Computed values

r²SCAN gives a Ga substitutional on Ti in dititanium nitride in P4_2/mnm (remark: not checked against measurements) a defect formation energy of dissolved Ga, chemical potentials fixed by bulk Ga and bulk Ti of 3.23 eV.

r²SCAN predicts that a F interstitial defect in titanium diboride in P6/mmm (most stable site, F next to 1 B and 3 Ti, F taken from HF with release of H2) (remark: not checked against measurements) has a solution energy without ZPE correction of 6.55 eV and a ZPE-corrected solution energy of 6.53 eV.

optB86b-vdW on r2SCAN geometries predicts that a Fe substitutional on Hf in hafnium nitride in Fm-3m (remark: not checked against measurements) has a defect formation energy of dissolved Fe, chemical potentials fixed by bulk Fe and bulk Hf of 3.26 eV.

PBEsol on r2SCAN geometries predicts that an additional Rh atom in organosilicate glass (SiCOH) containing one CH3 group for every three Si (charge 0, mean over cells' lowest sites) (remark: not checked against measurements; the glass is a bond-switching model) has a formation energy in the Rh-rich limit (bulk Rh reference) of 3.64 eV and a solution energy with a gas-phase Rh atom as reference of -3.03 eV.

RPBE on r2SCAN geometries predicts that a Ca substitutional on Ni in nickel disilicide in Fm-3m (rich limits set by the pure elements or spontaneous vacancies, ignoring other compounds) (remark: not checked against measurements) has a defect formation energy of dissolved Ca, Ni-rich chemical potentials, bulk Ca reference of 5.15 eV and a defect formation energy of dissolved Ca, Si-rich chemical potentials, bulk Ca reference of 4.21 eV.

r²SCAN predicts that Au on Pt's site in PtAl2 in Fm-3m (remark: not checked against measurements) has a defect formation energy of dissolved Au, chemical potentials fixed by bulk Au and bulk Pt of 1.37 eV.

PBEsol on r2SCAN geometries predicts that a Rh substitutional on C in hafnium carbide in Fm-3m (remark: not checked against measurements) has a Rh impurity formation energy, referenced to bulk Rh and diamond of 4.98 eV.

RPBE on r2SCAN geometries predicts that a Sb substitutional on N in Ta4N3 in I4/mmm (vacancy-ordered rock-salt structure, the lowest of the inequivalent sites) (remark: not checked against measurements) has a solution energy of Sb relative to bulk Sb and N2 of 9.06 eV.

optB86b-vdW on r2SCAN geometries gives a Mn interstitial defect in zirconium disilicide in Cmcm (remark: not checked against measurements) a Mn defect formation energy (reference: elemental bulk Mn) of -0.52 eV.

r²SCAN predicts that a Hf substitutional on Rh in rhodium silicide in Pnma (rich limits set by the pure elements or spontaneous vacancies, ignoring other compounds) (remark: not checked against measurements; may not be converged with the cell's size) has a defect formation energy of dissolved Hf, Rh-rich chemical potentials, bulk Hf reference of 1.58 eV and a defect formation energy of dissolved Hf, Si-rich chemical potentials, bulk Hf reference of -0.12 eV.

optB86b-vdW on r2SCAN geometries predicts that Os on V's site in VN in P-6m2 (remark: not checked against measurements) has a defect formation energy of dissolved Os, chemical potentials fixed by bulk Os and bulk V of 3.72 eV.

RPBE on r2SCAN geometries gives a Mo substitutional on Os in AlOs in Pm-3m (rich limits set by the pure elements or spontaneous vacancies, ignoring other compounds) (remark: not checked against measurements) a defect formation energy of dissolved Mo, Os-rich chemical potentials, bulk Mo reference of 0.76 eV and a defect formation energy of dissolved Mo, Al-rich chemical potentials, bulk Mo reference of 0.04 eV.

PBEsol on rescaled r2SCAN geometries gives the F–vacancy complex in gold in Fm-3m (F next to 12 Au, including the vacancy's formation, F taken from HF with release of H2) (remark: not checked against measurements) a solution energy without ZPE correction of 2.15 eV.

PBEsol on r2SCAN geometries gives a K substitutional on Ta in tantalum nitride in P-62m (the lowest of the inequivalent sites, rich limits set by the pure elements or spontaneous vacancies, ignoring other compounds) (remark: not checked against measurements; may not be converged with the cell's size) a defect formation energy of dissolved K, Ta-rich chemical potentials, bulk K reference of 4.98 eV and a defect formation energy of dissolved K, N-rich chemical potentials, bulk K reference of 2.29 eV.

optB86b-vdW on r2SCAN geometries predicts that a Sc substitutional on Ru in ruthenium monosilicide in Pm-3m (remark: not checked against measurements; may not be converged with the cell's size) has a defect formation energy of dissolved Sc, chemical potentials fixed by bulk Sc and bulk Ru of 1.64 eV.

r2SCAN on r2SCAN+rVV10 geometries predicts that one N2 molecule in amorphous-phase LaAlO3 (at one cell's lowest site, centred 2.43 Å from the nearest atom of the undisturbed glass, closest contact N to O 2.57 Å) (remark: not checked against measurements; a learned potential made the glass; bonds of the glass change) has a solution energy (relative to the free gas, negative if bound) of 1.36 eV.

RPBE on r2SCAN geometries gives Cd on Mo's site in MoSi2 in I4/mmm (rich limits set by the pure elements or spontaneous vacancies, ignoring other compounds) (remark: not checked against measurements; may not be converged with the cell's size) a defect formation energy of dissolved Cd, Mo-rich chemical potentials, bulk Cd reference of 4.86 eV and a defect formation energy of dissolved Cd, Si-rich chemical potentials, bulk Cd reference of 3.48 eV.

PBEsol on r2SCAN geometries gives a Sb substitutional on Si in trimolybdenum silicide in Pm-3n (remark: not checked against measurements) a defect formation energy of dissolved Sb, chemical potentials fixed by bulk Sb and bulk Si of 1.97 eV.

optB86b-vdW on r2SCAN geometries gives a Bi substitutional on Ti in titanium disilicide in Fddd (remark: not checked against measurements) a defect formation energy of dissolved Bi, chemical potentials fixed by bulk Bi and bulk Ti of 5.78 eV.

r2SCAN on r2SCAN+rVV10 geometries predicts that one N2 molecule in silicon-rich a-SiN:H ([H] = 13 at.%, cell composition Si52N56H16) (at one cell's lowest site, centred 2.36 Å from the nearest atom of the undisturbed glass, closest contact N to H 2.46 Å) (remark: not checked against measurements; the glass is a bond-switching model; for the intact gas, which may also react with the glass) has a solution energy (relative to the free gas, negative if bound) of 0.11 eV.

PBEsol on r2SCAN geometries predicts that a Pd substitutional on Si in tungsten disilicide in I4/mmm (remark: not checked against measurements; may not be converged with the cell's size) has a defect formation energy of dissolved Pd, chemical potentials fixed by bulk Pd and bulk Si of 1.84 eV.

PBEsol on r2SCAN geometries predicts that a Re substitutional on Si in cobalt disilicide in Fm-3m (rich limits set by the pure elements or spontaneous vacancies, ignoring other compounds) (remark: not checked against measurements) has a defect formation energy of dissolved Re, Co-rich chemical potentials, bulk Re reference of 0.16 eV and a defect formation energy of dissolved Re, Si-rich chemical potentials, bulk Re reference of 1.03 eV.

RPBE on r2SCAN geometries predicts that In on Mo's site in Mo3Al in Pm-3n (remark: not checked against measurements) has a defect formation energy of dissolved In, chemical potentials fixed by bulk In and bulk Mo of 2.43 eV.

RPBE on rescaled r2SCAN geometries predicts that He bound to the Al vacancy in Al3Ni2 in P-3m1 (the lowest of the inequivalent Al sites, He next to 5 Ni and 3 Al, including the vacancy's formation, He taken from He gas, removed Al referred to the pure element) (remark: not checked against measurements; a lower form may have been missed) has a solution energy without ZPE correction of 4.38 eV and an E_sol incl. r2SCAN ZPE of 4.44 eV.

PBEsol on r2SCAN geometries gives a Ta interstitial defect in Ti2CN in I4_1/amd (an ordered alloy) (remark: not checked against measurements; it pushes an atom of Ti off its site) a Ta defect formation energy (reference: elemental bulk Ta) of 8.85 eV.

PBEsol on r2SCAN geometries gives a Li substitutional on Ru in Al3Ru2 in I4/mmm (remark: not checked against measurements) a defect formation energy of dissolved Li, chemical potentials fixed by bulk Li and bulk Ru of 1.38 eV.

r²SCAN predicts that an extra Na atom in amorphous Ti47N33O20 (relaxed from the largest voids, mean over sites) (remark: not checked against measurements; a learned potential made the glass) has a formation energy in the Na-rich limit (bulk Na reference) of 0.47 eV.

r2SCAN+rVV10 gives one H2O molecule in amorphous In2O3 (at one cell's lowest site, centred 2.3 Å from the nearest atom of the undisturbed glass, closest contact H to O 1.50 Å) (remark: not checked against measurements; a learned potential made the glass; for the intact gas, which may also react with the glass; the energy may include a settling of the glass) a solution energy (relative to the free gas, negative if bound) of -1.27 eV and a ΔZPE of dissolution of 0.10 eV.

r2SCAN+rVV10 gives one Ne atom in amorphous-phase Zr2Al2O7 (at one cell's lowest site, centred 2.04 Å from the nearest atom of the undisturbed glass, closest contact Ne to O 2.46 Å) (remark: not checked against measurements; a learned potential made the glass; bonds of the glass change) a solution energy (relative to the free gas, negative if bound) of 0.86 eV and a ΔZPE of dissolution of 0.04 eV.

PBEsol on r2SCAN geometries predicts that a Ta interstitial defect in diniobium nitride in P-31m (remark: not checked against measurements; a lower, disordered structure isn't counted; it pushes an atom of Nb off its site) has a Ta defect formation energy (reference: elemental bulk Ta) of 7.83 eV.

r²SCAN gives Be on Ir's site in IrSi in Pnma (rich limits set by the pure elements or spontaneous vacancies, ignoring other compounds) (remark: not checked against measurements) a defect formation energy of dissolved Be, Ir-rich chemical potentials, bulk Be reference of 1.09 eV and a defect formation energy of dissolved Be, Si-rich chemical potentials, bulk Be reference of -0.37 eV.

r²SCAN predicts that a Ru substitutional on Pd in palladium silicide in P-62m (the lowest of the inequivalent sites, rich limits set by the pure elements or spontaneous vacancies, ignoring other compounds) (remark: not checked against measurements) has a defect formation energy of dissolved Ru, Pd-rich chemical potentials, bulk Ru reference of 0.78 eV and a defect formation energy of dissolved Ru, Si-rich chemical potentials, bulk Ru reference of -0.26 eV.